First-principles data

| compound | system | method | remark | result |
|---|---|---|---|---|
| Si–Ge oxidation reaction between HO$_{2}$⁻ and the Si(GeH$_{3}$)(OH)$_{2}$–GeH$_{3}$ molecular cluster model of SiGe in aqueous solution | 4 further explicit waters, etchant at 1 mol/L, multistep oxidation | LC-ωPBE-D3(BJ)/SMD//B3LYP-D4 | this method missed its lab check; the change with temperature is unreliable; ωB97M-V's barriers for Ge and SiGe are far above those from measured etch rates | log10 of the Eyring rate per bond in s⁻¹ (80 °C, 1 mol/L of etchant) 3.5 |
| oxidation of SiF$_{3}$-H at its Si-H bond by HCl-containing aqueous H$_{2}$O$_{2}$ | 3 further explicit waters, etchant at 1 mol/L, its parts already together, multistep oxidation | r2SCAN-D4/SMD//B3LYP-D4 | this method missed its lab check; the change with temperature is unreliable | log10 of the Eyring rate per bond in s⁻¹ (80 °C, 1 mol/L of preassociated etchant) 4.8 |